DFT results

compound, symmetry, system, theory, remark, result
trigonal CaMgZnF₆, P3̄1c, -, DFT (r2SCAN), -, B/G 2.33; longitudinal sound velocity 6.07 km s⁻¹; shear sound velocity 3.17 km s⁻¹; average sound velocity 3.55 km s⁻¹; Debye characteristic temperature 453 K; minimum lattice contribution to the thermal conductivity 1.3 W/(m K)
tetragonal Ta₄CuSi, I422, -, DFT (r2SCAN), -, average Bader volume of Ta 16.2 Å3; average Bader volume of Cu 14.2 Å3; average Bader volume of Si 16.5 Å3
Sr2YPt4Ga3, P-4m2, -, DFT (r2SCAN), -, ρλ product along the least favorable axis 37.8 ×10⁻¹⁶ Ω m²
tetragonal Zr₂MoIn, P4/mmm, -, DFT (r2SCAN), -, reflectance at a wavelength of 450 nm 59 %; reflectance at a wavelength of 550 nm 51 %; reflectance at a wavelength of 633 nm 50 %; reflectance at a wavelength of 650 nm 50 %
tetragonal Mn₂Co₂NiIrAl₂, P4̄m2, Ir-193 Mossbauer data, DFT (r2SCAN), -, chemical isomer shift of Ir relative to iridium metal 0.56 mm/s
tetragonal Ag₂BeSnS₄, I4̄, -, DFT (r2SCAN), -, electric field gradient V_zz at S 11.6 ×10²¹ V/m²; S quadrupolar asymmetry parameter η_Q 0.32; S quadrupolar coupling constant C_Q (absolute value) 19.5 MHz; frequency of the uppermost S NQR line 9.90 MHz
tetragonal LaCu₄Zn₈, I4/mmm, -, DFT (r2SCAN), -, atomic volume 15 Å³ per atom
NASICON-type PbZr₄(PO₄)₆, -, -, DFT (r2SCAN), -, calculated minimum vertical band gap in the presence of SOC 4.04 eV
rhombohedral La₂PTe, R3̄m, -, r2SCAN+rVV10, -, "tellurium 5s band centre (filled states only, Fermi level at zero) -11.79 eV; Te 5p orbital occupancy per atom 4.4; tellurium 5p band centre (filled states only, Fermi level at zero) -3.48 eV"
orthorhombic Ti₅Si, Cmmm, -, DFT (r2SCAN), -, elastic constant C11 171 GPa; elastic constant C12 71.8 GPa; elastic constant C13 114 GPa; elastic constant C22 206 GPa; elastic constant C23 86.4 GPa; elastic constant C33 171 GPa
orthorhombic RbLiCoO₃, Cmcm, -, r2SCAN+U, -, electric field gradient V_zz at Rb 8.78 ×10²¹ V/m²; Rb quadrupolar asymmetry parameter η_Q 0.05; Rb quadrupolar coupling constant C_Q (absolute value) 28.3 MHz; frequency of the uppermost Rb NQR line 14.2 MHz; electric field gradient V_zz at Li -0.048 ×10²¹ V/m²; Li quadrupolar asymmetry parameter η_Q 0.69
γ-LiFeO₂, -, -, r2SCAN+U, -, electric field gradient V_zz at O -4.52 ×10²¹ V/m²; O quadrupolar asymmetry parameter η_Q 0.82; O quadrupolar coupling constant C_Q (absolute value) 2.80 MHz; frequency of the uppermost O NQR line 0.762 MHz
triclinic C₁₆H₂₆Cl₂N₄O₄Pt, P1̄, -, r2SCAN+rVV10, -, conduction-band effective mass 4.10 m_0
monoclinic RbMgFe₂Cl₈, C2/m, -, r2SCAN+U+rVV10, -, saturation magnetisation μ_0M_s 0.32 T; spin polarisation at the Fermi level -100 %
cubic Ba₄BiTe₃, Pm3̄m, -, r2SCAN+rVV10, -, heat of formation -1.8 eV per atom
monoclinic Sc₃Hf₂N₄, C2/m, -, DFT (r2SCAN), -, L* 76; CIELAB a* -4; yellowness (b*) 9; chroma (C*_ab) 10
Pb2(CO3)Cl2, P4/mbm, -, DFT (r2SCAN), -, electron effective mass for density of states calculations 0.86 m_0; conduction-band effective DOS at 300 K 2e+19 cm⁻³; ΔE to next CB 0.20 eV; m_h* 1.1 m_0; m_h* (DOS) 2.3 m_0; VB effective density of states at 300 K 8.9e+19 cm⁻³
rhombohedral SrPd₄Cu₂Ga, R3̄m, -, DFT (r2SCAN), -, average Bader volume of Sr 19.0 Å3; average Bader volume of Pd 19.7 Å3; average Bader volume of Cu 14.2 Å3; average Bader volume of Ga 11.2 Å3
orthorhombic NbCoRhPt, Pmmm, -, DFT (r2SCAN), -, heat of formation -0.5 eV per atom
monoclinic MnMoF₅, C2/c, -, r2SCAN+U, elastically unstable, mass density 4.01 g/cm3
orthorhombic La₃SnSb, Cmmm, Sn-119 Mossbauer data, r2SCAN+rVV10, -, tin isomer shift referenced to SnO₂ or CaSnO₃ 1.90 mm/s; Mössbauer quadrupole splitting of tin 0.74 mm/s; electric field gradient V_zz at Sn 7.72 ×10²¹ V/m²; Sn quadrupolar asymmetry parameter η_Q 0.98
hexagonal elpasolite Cs2NaAlF6, R-3m, -, DFT (r2SCAN), -, incompressibility 41 GPa
CdScIO6, P-31c, -, r2SCAN + spin-orbit coupling, -, spin splitting ΔE_VB 0.00 meV; coefficient α of the SOC-induced valence-band spin splitting 0.00 eV Å; magnitude of the conduction-band spin splitting 0.00 meV; spin-splitting coefficient α_CB 0.00 eV Å
monoclinic Tl₃Sr₂NpS₆, C2/m, -, r2SCAN+rVV10, -, magnetization M 0.0 Bohr magnetons per atom
monoclinic Y₂O(CN₂)₂, C2/c, -, DFT (r2SCAN), -, heat of formation -1.5 eV per atom
tetragonal Ta₄Fe₅Zn, P4/mmm, -, DFT (r2SCAN), -, "normalized volume derivative of the magnetic moment, (V/M)(dM/dV) 2.40; bulk modulus B 189 GPa"
Ti2RhPtAl2, P-6m2, -, DFT (r2SCAN), -, reflectance at a wavelength of 450 nm 56 %; reflectance at a wavelength of 550 nm 56 %; reflectance at a wavelength of 633 nm 59 %; reflectance at a wavelength of 650 nm 59 %
triclinic Np₂O₃Cl₄, P1̄, -, r2SCAN+rVV10, -, Cl 3p orbital occupancy per atom 5.2; occupied Cl 3p band center relative to the valence band maximum -1.85 eV
tetragonal CaZnGe₂N₄, I4̄, -, r2SCAN shifted to the HSE06 gap, -, lowest photon energy with direct absorption coefficient α_dir ≥ 1 μm⁻¹ 3.15 eV; calculated absorption edge offset above E_g 0.07 eV; lowest photon energy with direct absorption coefficient α_dir ≥ 10 μm⁻¹ 4.48 eV; direct optical absorption coefficient α at λ = 589 nm 0.00 per μm; ideal solar cell efficiency for a 0.5 μm thick absorber with direct absorption only 3.2 %
rhombohedral PdPt₄Se₈, R3̄m, -, DFT (r2SCAN), -, reflectance at a wavelength of 450 nm 48 %; reflectance at a wavelength of 550 nm 46 %; reflectance at a wavelength of 633 nm 46 %; reflectance at a wavelength of 650 nm 45 %
orthorhombic ordered ZrSe₀.₅S₁.₅, Pmn2₁, -, r2SCAN+rVV10 shifted to the HSE06 gap, -, index of refraction for a-polarized light (589 nm) 4.08; refractive index along the b axis at 589 nm 4.06; n_c(589 nm) 2.99
Sc5Au3, P63/mcm, -, DFT (r2SCAN), -, "absorption cross section per particle volume (C_abs/V) for a small sphere immersed in water, 400 to 700 nm 20 μm²/μm³; absorption cross section per particle volume (C_abs/V) for a small sphere immersed in water, 700 to 1350 nm 6.1 μm²/μm³"